Calculated properties

| Formula | Symmetry | Functional | Remark | Energy of mixing from Si and Ge in the Fd-3m structure [meV/atom] |
|---|---|---|---|---|
| cubic Si5Ge3 | P-43m | DFT-PBEsol | doubtful | 11.97 |